Simulation summary

When GaAlBiSb in P3m1 (3 + 3 superlattice) is calculated with PBEsol, the ρ_calc is 5.846 g/cc, the average nearest-neighbor distance ⟨d_NN⟩ is 2.693 Å, the a is 4.396 Å, the unit-cell edge length c is 21.77 Å, the avg. distance from Bi to its 4 NNs is 2.723 Å and the avg. distance from Sb to its 4 NNs is 2.681 Å. We ran r2SCAN on rhombohedral PbCdSeS in R3m, No. 160 and found that its ρ_calc is 7.240 g/cc, its average nearest-neighbor distance ⟨d_NN⟩ is 2.848 Å, its a is 4.114 Å, its unit-cell edge length c is 20.21 Å and its avg. distance from S to its 6 NNs is 2.879 Å.